tantalum tungsten molybdenum silicide Ta2WMoSi8 (No. 35), Nb_Ta (site 1 of 2), with 16.7% niobium by r2SCAN+rVV10 → density of states within about 0.4 eV of the Fermi energy 0.227 states/eV per atom
molybdenum rhenium sulfide Mo3ReS8 (No. 25), neutral V_S (site 4 of 4), simulation box of 24 atoms by r2SCAN+D3(BJ) → density of states within about 0.4 eV of the Fermi energy 0.189 states/eV per atom
NiAs-type PtBi, Sn_Bi, with 25% tin by DFT (PBEsol) → density of states within about 0.4 eV of the Fermi energy 0.434 states/eV per atom
NbMoSSe3 (No. 156), neutral V_Nb, simulation box of 24 atoms by GFN1-xTB (tight binding) (remark: doubtful: it relaxed to a cell whose proportions differ from the given one's by over 8%) → density of states within about 0.4 eV of the Fermi energy 0.597 states/eV per atom